{"compound": "CoNi2Zn (11-20) surface", "space_group": "R-3m", "system": "6.3 Å film", "method": "DFT (PBEsol)", "average nearest-neighbor distance ⟨d_NN⟩ [Å]": 2.382, "vertical distance between the film's topmost and bottommost nuclei [Å]": 5.356, "minimum nearest-neighbour distance [Å]": 2.288}
{"compound": "Ti3Nb2CN4", "space_group": "I4mm", "system": "neutral C vacancy, 50-atom cell, from the pure elements", "method": "PET-OMat-S (machine-learned potential)", "formation energy [eV]": 0.02}
{"compound": "RuIr3", "space_group": "I4/mmm", "system": "Fe_Ir (site 2 of 2), 1 in 24", "method": "r2SCAN meta-GGA", "DOS within ~0.4 eV of E_F [states/eV per atom]": 0.850, "spin polarization ratio near the Fermi energy [%]": -1.01, "largest local spin magnetic moment μ_spin [Bohr magnetons]": 3.166}
{"compound": "La3Ir2", "space_group": "R-3", "system": "Sr_La (10-fold site), 5.56% Sr", "method": "HSE06 hybrid DFT", "DOS within ~0.4 eV of E_F [states/eV per atom]": 0.591}
{"compound": "AgCuIn4", "space_group": "Cccm", "method": "DFT (PBEsol)", "DOS within ~0.4 eV of E_F [states/eV per atom]": 0.351}
{"compound": "CoPTe (100) surface", "space_group": "Pca21", "system": "5.8 Å film", "method": "r2SCAN meta-GGA", "electron affinity χ [eV]": 4.57}
{"compound": "CoPt4", "system": "(10-11) thin film, about 7 Å thick ({733} on the underlying cubic axes), with Ni for the outermost Pt", "method": "vdW-DF-cx", "net magnetization [μB/atom]": 0.62}
{"compound": "ZnMn2SnO6", "space_group": "R3", "system": "neutral Mn_Sn, 40-atom cell", "method": "EV93", "calculated maximum gap around the Fermi energy [eV]": 0.444, "calculated ε(lowest unoccupied) − ε(highest occupied) [eV]": 0.393}